Calculated properties

According to HSE06, CuAu-ordered GaAlAs2 (P-4m2) has a calculated minimum direct band gap of 1.82 eV. According to r2SCAN, trigonal LaAuSiH (P-3m1) has a line resistivity at 8 nm linewidth and 300 K (square cross-section, r2SCAN) of 76.5 μΩ cm. According to HSE06, rhombohedral NaSbTe2 (R-3m) has a net magnetic moment μ of 0.00 Bohr magnetons per atom. According to r²SCAN+rVV10, cubic Ir3Sn7 (Im-3m) has a D_calc of 11.28 g/cm³, a formation energy with respect to competing phases of 6 meV per atom, an E_coh per atom of 4.99 eV/atom and a D(EF) of 0.07 per eV per atom. According to r²SCAN+rVV10, rhombohedral SnTa2Se4 (R-3m) has a D_calc of 8.29 g/cm³, a formation energy with respect to competing phases of 7 meV per atom, an E_coh per atom of 5.22 eV/atom and a D(EF) of 0.58 per eV per atom. At the r²SCAN+rVV10 level, monoclinic Zn2PdBr6 (C2) shows an E_form of -0.73 eV/atom. According to r²SCAN+rVV10, averaged at 300 K, Ba3(BO3)2 (R-3c) has an average effective mass of holes of 13.96 m_e. According to r2SCAN, ScNi4H5 (I4/m) has a D_calc of 6.69 g/cm³, an E_coh per atom of 3.63 eV/atom and a D(EF) of 0.13 per eV per atom. According to r2SCAN, trigonal SrPtSbH (P3m1) has a D_calc of 8.10 g/cm³, a formation energy with respect to competing phases of 49 meV per atom, an E_coh per atom of 3.91 eV/atom and a D(EF) of 0.35 per eV per atom. At the PBEsol, at 300 K with vibrations level, ZnAl3Sb4 (P-43m) shows a vibrationally corrected PBEsol equilibrium volume at 300 K of 28.84 A^3/atom. According to r2SCAN, orthorhombic LuHf2Rh2Sb3 (Imm2) has a calculated bandgap energy of 0.00 eV. At the r²SCAN+rVV10 level, hexagonal RaSrAs2 (P-62m) (temperature: 300) shows a max. principal κL (300 K, BTE, r2SCAN) of 1.88 W/mK, a r2SCAN BTE phonon thermal conductivity κph in the direction of poorest heat conduction at 300 K of 1.74 W/mK, an anisotropy factor κ_lat(max)/κ_lat(min) at T = 300 K from the BTE with the r2SCAN meta-GGA of 1.08, an isotope-pure κph at T = 300 K, averaged over directions (BTE, r2SCAN) of 1.79 W/mK, an average phonon linewidth-to-frequency ratio at 300 K from the Boltzmann transport equation with r2SCAN of 2.2 % and a Wigner coherence term as a fraction of the total lattice thermal conductivity at 300 K (r2SCAN, Boltzmann transport) of 6 %. At the r2SCAN level, orthorhombic Cs3PdF5 (Pnma) shows a net magnetic moment μ of 0.00 Bohr magnetons per atom. According to an independent-particle absorption spectrum (r²SCAN+rVV10, shifted to HSE06's gap), tetragonal CsTaN2 (I-42d) has a birefringence at a wavelength of 589 nm of 0.009, a n at 589 nm of 2.48 and a calculated blueshift of the optical absorption onset from the electronic band gap of 0.08 eV. According to HSE06, monoclinic K4HfO4 (C2/c) has a calculated bandgap energy of 4.60 eV. According to r2SCAN, orthorhombic Ba3Ce2O7 (Cmc21) has a net magnetic moment μ of 0.00 Bohr magnetons per atom.